We ran DFT (LDA) on PdS [P6_3/mmc] (remark: doubtful: it includes the strain energy of another functional's geometry) and found that its ΔE (vs. P42/m phase) is 171.1 meV/atom.
We ran SCAN on PdSe [P6_3mc] (remark: doubtful: it includes the strain energy of another functional's geometry) and found that its ΔE (vs. P42/m phase) is 283.2 meV/atom.